Simulation summary

1. shorted capacitor of tetragonal (P42/nmc) ZrO2 (100) between RuAl(110) electrodes, 8 cation planes thick, clamped to the polar phase's lattice, pseudocubic indices, fourfold axis in the plane along the polar phase's long axis, CsCl-type RuAl strained to fit the film, abrupt single-domain model, at the narrower of its two interfaces: r²SCAN+rVV10 (remark: not checked against measurements) interfacial O–Al contact density (O in the film, Al in the electrode) 8.8 per nm², minimum O(film)–Al(electrode) interatomic distance d_min 1.81 Å, mean contact distance between the film's oxygen and the electrode's aluminum atoms 1.90 Å, interfacial O–Ru contact density (O in the film, Ru in the electrode) 8.8 per nm², minimum O(film)–Ru(electrode) interatomic distance d_min 2.18 Å, mean contact distance between the film's oxygen and the electrode's ruthenium atoms 2.24 Å